Calculated properties

Within DFT (PBEsol), Na4Cd4As3P (P-43m, #215) is found to have a density ρ of 4.902 g cm⁻³, a mean nearest-neighbour (NN) spacing of 2.780 angstrom, a cell length a of 6.464 angstrom, an average distance between As and its 8 nearest neighbours of 2.808 angstrom and an average distance between P and its 8 nearest neighbours of 2.771 angstrom.
RbTl2F7 (100) (Cmmm, #65) (13.8 Å slab) was studied in r2SCAN meta-GGA, where its theoretical E_g^dir equals 2.874 eV.